{"compound": "bixbyite In2O3", "space_group": "Ia-3", "system": "Be on In's site, on the In site with 6 O neighbours at a mean 2.19 Å, net spin 1 μB at charge 0 and 0 μB at charge -1", "method": "hybrid DFT (HSE06)", "remark": "the same atoms are lower as another defect", "mass-weighted lattice relaxation ΔQ between the 0 and -1 charge states [amu^½ Å]": 2.94, "largest single-atom relaxation between charge states 0 and -1 [angstrom]": 0.16}
{"compound": "isolated system of one neutral calcium atom and one neutral molybdenum atom", "system": "lowest electronic state found, relative to the separate atoms", "method": "scalar-relativistic LDA", "remark": "not checked against measurements", "interatomic potential energy U(r) at r = 0.25 Å [eV]": 8870.4, "interatomic potential energy U(r) at r = 0.3 Å [eV]": 5876.0, "interatomic potential energy U(r) at r = 0.35 Å [eV]": 4045.4, "interatomic potential energy U(r) at r = 0.4 Å [eV]": 2794.9, "interatomic potential energy U(r) at r = 0.45 Å [eV]": 1999.5, "interatomic potential energy U(r) at r = 0.5 Å [eV]": 1473.6}
{"compound": "gaseous Al(EtCp)", "system": "name: (ethylcyclopentadienyl)aluminium", "method": "ωB97X-D3(BJ)", "charge on the Al atom from Hirshfeld population analysis (HPA) [e]": 0.07, "stockholder (Hirshfeld) charge on the ethylcyclopentadienyl ligand [e]": -0.07}
{"compound": "Si(100)-(2×1), with one NH2 and one H on each dimer, and every NH2 on the same side of the row", "system": "reaction Si-H* + SiMe3(NMe2) → Si-NMe2* + SiHMe3 (SiMe3(NMe2) = (dimethylamino)trimethylsilane), 1.18 nm² cell, gas at 10 Pa", "method": "transition-state theory on HSE06-D3(BJ)//r2SCAN+rVV10", "remark": "r2SCAN+rVV10 missed its lab check on sticking probabilities; a higher saddle may lie on the way; an unconfirmed saddle; from a constrained structure, not a true saddle; with estimated vibrations", "log10 k_fwd (k_fwd in s⁻¹, adsorbed reactant) at 250 °C": -4.5}
{"compound": "trisilylamine adsorbed on a free monolayer of MoS2, with one top S in 16 missing", "system": "coverage 0.72 per nm², intact", "method": "ωB97M-V//r2SCAN+rVV10", "remark": "not checked against measurements", "adsorption energy E_ads (negative = exothermic) [eV]": -0.65}
{"compound": "the gas-phase reaction Mo(iBu)Cl5 → MoCl5 + iBu", "method": "a collision-limit estimate on r2SCAN-D4//PBE0-D3(BJ)", "remark": "not checked against measurements; at the collision or kT/h limit", "log10 of the upper limit to the high-pressure-limit rate constant (s⁻¹) at 200 °C": 13.0, "log10 of the upper limit to the high-pressure-limit rate constant (s⁻¹) at 300 °C": 13.1}
{"compound": "non-crystalline In–Ga–Zn oxide with [In]:[Ga]:[Zn] = 2:1:3", "system": "O atom (neighbours Zn at 1.92 Å (which has 4 O), Ga at 2.02 Å (5 O), In at 2.26 Å (5 O), In at 2.37 Å (5 O); 2.54 Å from the defect) at an O vacancy (charge +1; the missing O was bonded to 2 In and 2 Zn; nearest metals In at 1.8 Å, Zn at 1.8 Å, Zn at 2.4 Å, In at 2.4 Å and Zn at 3.7 Å)", "method": "LAK on r2SCAN geometries", "remark": "a learned potential made the glass; it may ionize in a larger cell; this form is never the stable one in HSE06", "spin-up minus spin-down s-electron count in the atomic PAW sphere [electrons]": 0.005, "p spin population ρp inside the atom's PAW sphere [electrons]": 0.062}
{"compound": "bare (0001) face of ruthenium", "system": "reaction Ta(NMe2)5 → Ta(NMe2)4* + NMe2* (Ta(NMe2)5 = pentakis(dimethylamido)tantalum), 1.01 nm² cell", "method": "optB88-vdW//r2SCAN+rVV10", "remark": "r2SCAN+rVV10 missed its lab check on barriers; crowded by its periodic images", "reaction barrier from the adsorbed state [eV]": 0.05, "ETS relative to the separated reactants [eV]": -1.54}
{"compound": "InGaZnO₄ (indium gallium zinc oxide)", "space_group": "P2/m", "system": "substitutional Li impurity at the Zn site next to a substitutional N impurity at the O site (Li_Zn–N_O), Ga and Zn ordered in rows, charge -1, spin 1/2, on the O site with 2 Ga and 2 Zn at a mean 2.03 Å, about Cs symmetry, nucleus: N with 2 Ga at 1.90 Å and 1 Zn at 1.96 Å, part of the defect and with the most spin", "method": "PBEsol on HSE06 geometries", "¹⁴N Fermi contact hyperfine constant [MHz]": 25.9, "¹⁴N dipolar HFCC A_dip (A∥ = A_iso + 2A_dip) [MHz]": 36.9, "¹⁴N nuclear quadrupole coupling constant [MHz]": 3.67, "Voronoi atomic spin population ρ [electrons]": 0.797}
{"compound": "HF-induced splitting of InCl₂(H₂O)-SbH₂ (InSb model cluster) at its In–Sb bond under aqueous conditions", "system": "3 further explicit waters, etchant at 1 mol/L, a path on which the metal first binds the new group", "method": "PBE0-D3(BJ)/SMD//B3LYP-D4", "remark": "this method missed its lab check; the metal has fewer neighbors than in many solids, so may react far more easily than its film; the metal may hold too few waters; ωB97M-V's barriers on metals are below measured ones", "Gibbs energy of activation at 25 °C taken as the largest increase from the reactants or any preceding minimum [kJ/mol]": 95.5, "log10 of the per-bond transition state theory rate in s⁻¹ at 25 °C in 1 M etchant": -3.9}
{"compound": "reaction CHCHCHCHCC* + O* → CHCCHCHCC* + OH* on the Mo(110) surface", "method": "r2SCAN+rVV10//rev-vdW-DF2", "remark": "the same calculation in rev-vdW-DF2 missed its lab check; a lower path, on which other bonds change too, may exist", "Ea relative to separately adsorbed reactants [eV]": 1.72}
{"compound": "gas-phase dissociative electron attachment e⁻ + ZrMeF3 → ZrMeF2⁻ + F", "method": "CCSD(T)//ωB97X-D3(BJ)", "remark": "not checked against measurements", "thermochemical onset at 0 K [eV]": 5.95}
{"compound": "a-SiO₂ slab with 4.1 surface OH per nm²", "system": "reaction O-H* + MoO2Cl2 → O-MoO2Cl* + HCl at a full inhibitor layer of butyltrihydroxysilane (bound by Si(nBu)(OH)3 + H* → SiC4H11O2* + H2O; 2.8 per nm²), 1.45 nm² cell", "method": "r2SCAN+rVV10", "remark": "not checked against measurements; one patch of a glass that a learned potential made; the slab has a lower form", "ΔE_rxn (separated reactants → adsorbed products) [eV]": 0.17}
{"compound": "SiHCl on the Ru/Si-terminated CsCl-type RuSi(110) surface", "method": "optB88-vdW//rev-vdW-DF2", "remark": "the same calculation in rev-vdW-DF2 missed its lab check", "formation energy relative to SiH₄(g), HCl(g) and H₂(g) [eV]": -1.73}
{"compound": "non-crystalline Ga-Zn oxide of metal composition Ga:Zn = 2:1", "system": "O atom (bonded to 3 Ga and 1 Zn at 1.82 to 2.25 Å), defect-free, quenched sample 2", "method": "LAK on r2SCAN geometries", "remark": "such values missed their lab check; a learned potential made the glass", "¹⁷O quadrupolar coupling constant C_Q [MHz]": -3.35}
{"compound": "an adatom of Pd on free-standing monolayer h-BN", "method": "r2SCAN+rVV10", "remark": "such values missed their lab check", "(+/0) donor level above the valence band [eV]": -0.09, "vacuum-referenced (+1/0) charge transition level [eV]": -6.13, "(0/-) acceptor level above the valence band [eV]": 4.39, "vacuum-referenced (0/-1) charge transition level [eV]": -1.65}